Calculated properties

crystal, symmetry, functional, lowest optical-branch frequency at the BZ center (negative for an imaginary mode) [cm-1]
Al4NiCo2Ir, "P4/mmm, tetragonal", PET-OMat-S (machine-learned potential), 96.03